| crystal | system | theory | remark | binding energy (positive if bound) relative to 2 separate atoms of interstitial H 5.8 Å into the amorphous Al2O3 (Fermi level at the CBM of amorphous In3GaZn2O8) [eV] |
|---|---|---|---|---|
| oxygen vacancy with 2 incorporated hydrogen atoms near the interface of amorphous Al2O3 on amorphous In3GaZn2O8 | at a depth of 5.2 Å in amorphous Al2O3 from interface 1 | HSE | one site in one model; a nearby site is lower; a lower state of another sort isn't counted; a lower structure may be missing; not checked against measurements | 0.08 |